When a surface Hf atom (bonded to 6 O, and to N of the adsorbate; 1.8 Å below the adsorbate-free surface's top heavy atom) beside intact adsorbed HNEtMe on surface-hydroxylated m-HfO2(-111) (2.3 OH_t and 2.3 OH_br per nm²) (coverage 0.76 per nm²) is calculated with HSE06 ΔSCF on r²SCAN+rVV10 geometries (remark: its lab check passed, but had no case like this; less sure for a transition metal in a compound), the Hf 4f7/2 CLS relative to the substrate component is 0.16 eV.